compound & symmetry & case & functional & theoretical bandgap energy [eV] \\
\hline
stannic oxide & - & (001)-oriented film, thickness ~8 Å, Si replacing the outermost Sn atoms & DFT-PBE & 0.44 \\
MgIn2(010) slab & C2/m & 8.7 Å thick film & r2SCAN+D3(BJ) & 0.00 \\